DFT results

When tantalum on a germanium(001) substrate is calculated with DFT-r2SCAN, the interfacial energy per unit area (γ_int) is 0.64 J/m2. When Yb3Ge5 on a silicon(111) substrate is calculated with DFT-r2SCAN, the interfacial energy per unit area (γ_int) is 0.12 J/m2. When Au5Sn on a gallium nitride (10-10) substrate is calculated with DFT-r2SCAN, the interfacial energy per unit area (γ_int) is 0.84 J/m2. When BePd on Si(001) is calculated with DFT-r2SCAN, the interfacial energy per unit area (γ_int) is 0.56 J/m2. When Cu on AlGaN2(10-10) is calculated with DFT-r2SCAN, the interfacial energy per unit area (γ_int) is 2.16 J/m2. We ran DFT-r2SCAN on Ir on InGaP2(110) and found that its interfacial energy per unit area (γ_int) is 0.72 J/m2. We ran DFT-r2SCAN on zinc on a 4H-SiC(0001) substrate and found that its interfacial energy per unit area (γ_int) is 1.65 J/m2. We ran DFT-r2SCAN on ErZn12 on an aluminum nitride (000-1) substrate and found that its interfacial energy per unit area (γ_int) is 1.81 J/m2. When RhSn2 on a gallium nitride (10-10) substrate is calculated with DFT-r2SCAN, the interfacial energy per unit area (γ_int) is 1.44 J/m2. When YSi on InAlAs2(001) is calculated with DFT-r2SCAN, the interfacial energy per unit area (γ_int) is -0.11 J/m2. We ran DFT-r2SCAN on PdGa5 on an aluminum phosphide (001) substrate and found that its interfacial energy per unit area (γ_int) is 0.51 J/m2. When titanium carbide on an O-terminated diamond(110) substrate is calculated with DFT-r2SCAN, the interfacial energy per unit area (γ_int) is -2.70 J/m2. When Li on Si(110) is calculated with DFT-r2SCAN, the interfacial energy per unit area (γ_int) is -0.50 J/m2. When C49-TiSi2 on a N-terminated diamond(110) substrate is calculated with DFT-r2SCAN, the interfacial energy per unit area (γ_int) is 4.59 J/m2. We ran DFT-r2SCAN on TiPt8 on a Ga2AsSb(001) substrate and found that its interfacial energy per unit area (γ_int) is -0.17 J/m2. We ran DFT-r2SCAN on ScSn2 on a silicon(110) substrate and found that its interfacial energy per unit area (γ_int) is 0.52 J/m2. When MgAg on a silicon(001) substrate is calculated with DFT-r2SCAN, the interfacial energy per unit area (γ_int) is 0.92 J/m2. When gadolinium monosilicide on a silicon(001) substrate, with S segregation is calculated with DFT-r2SCAN, the interfacial energy per unit area (γ_int) is 0.42 J/m2. We ran DFT-r2SCAN on TiSi on Si(111), with segregated Hf and found that its interfacial energy per unit area (γ_int) is 0.82 J/m2. We ran DFT-r2SCAN on HfSi2 on InAlAs2(001) and found that its interfacial energy per unit area (γ_int) is 0.10 J/m2. When trichromium silicide on an InGaP2(001) substrate is calculated with DFT-r2SCAN, the interfacial energy per unit area (γ_int) is 1.63 J/m2. We ran DFT-r2SCAN on copper dialuminide on a 6H-SiC(0001) substrate and found that its interfacial energy per unit area (γ_int) is 1.44 J/m2. We ran DFT-r2SCAN on rhenium trioxide on a SiGe(110) substrate and found that its interfacial energy per unit area (γ_int) is -2.73 J/m2. When Pt3Te4 on a silicon(111) substrate is calculated with DFT-r2SCAN, the interfacial energy per unit area (γ_int) is -0.80 J/m2.